According to r²SCAN+SOC, a (010) slab of Ga$_{2}$Al$_{2}$NP$_{3}$ in Cm, no. 8 (t$_{film}$ = 9.1 Å) has an ionization energy of 5.6 eV.
At the r²SCAN level, a (11$\bar{2}$0) slab of RbCaCl$_{3}$ in R3c, no. 161 (t$_{film}$ = 11.3 Å) shows an ionization energy of 7.4 eV.
At the LAK level, a 2D sheet of Sn$_{3}$S$_{2}$Se$_{4}$ shows an ionization energy of 6.4 eV.
At the HSE06 level, a neutral Se vacancy (site 6 of 6) in a sheet of ScBiSb2Se6 (20-atom cell) (remark: doubtful) shows an ionization energy of 5.2 eV.
According to HLE16, a (110) slab of AgGaOS in P2$_{1}$/c, no. 14 (t$_{film}$ = 9.2 Å) has an ionization energy of 7.3 eV.
At the r²SCAN level, a (110) slab of TaN in I4$_{1}$md, no. 109 (t$_{film}$ = 9.2 Å) shows an ionization energy of 3.1 eV.
According to PBEsol, a (100) slab of Ca$_{3}$HfZr$_{2}$N$_{6}$ in C2/m, no. 12 (t$_{film}$ = 7.0 Å) has an ionization energy of 3.2 eV.
At the r²SCAN level, a (100) slab of Pb$_{2}$CdSSe$_{2}$ in I4mm, no. 107 (t$_{film}$ = 8.4 Å) shows an ionization energy of 5.0 eV.